DFT results

hydroxylated m-HfO2(-111) slab with 2.3 singly coordinated and 2.3 bridge-bonded OH groups per nm² of surface, C atom (bonded to 3 H and Al) of intact adsorbed AlHMe2, coverage 0.76 per nm² by HSE06 ΔSCF on r²SCAN+rVV10 geometries (remark: not checked against measurements; a bond of the surface opens) -> core-level C 1s binding-energy shift (relative to C bonded to 3 H and Al in gaseous AlHMe2) -1.88 eV
amorphous Ga-Zn oxide (Ga:Zn = 1:1), O atom (bonded to 3 Ga; 3.33 Å from the defect) at interstitial H (charge -1; as a hydroxyl; nearest metals Zn at 2.2 Å, Zn at 2.4 Å, Ga at 2.5 Å, Ga at 3.0 Å and Ga at 3.0 Å) by HSE06 on r²SCAN geometries (remark: such values missed their lab check; a learned potential made the glass; metals trap two of the electrons; includes a lasting rearrangement of the glass) -> ¹⁷O quadrupolar coupling constant C_Q 5.70 MHz